C2Se2Zn in Pc, (010) biaxial strain, ε = +1.2%; GGA-PBEsol; maximum distance from Zn to its first-shell neighbors 2.529 angstrom; strain perpendicular to the (010) plane -0.820 %
MgO6Zn5 in Cm, (001) biaxial strain, ε = +0.8%; GGA-PBE; maximum distance from Zn to its first-shell neighbors 2.021 angstrom; strain perpendicular to the (001) plane -0.764 %
Sn5ZnO6 in Pmm2, +1% uniaxial strain along [010]; r2SCAN+D3(BJ); maximum distance from Zn to its first-shell neighbors 2.032 angstrom; mean transverse normal strain -0.447 %
Zn4S3Te in Cm, -3% biaxial strain in the (001) plane; r²SCAN; maximum distance from Zn to its first-shell neighbors 2.553 angstrom; strain perpendicular to the (001) plane 2.719 %
CdO6Zn5 in Pmm2, (001) biaxial strain, ε = +2.4%; GGA-PBE; maximum distance from Zn to its first-shell neighbors 2.027 angstrom; strain perpendicular to the (001) plane -3.841 %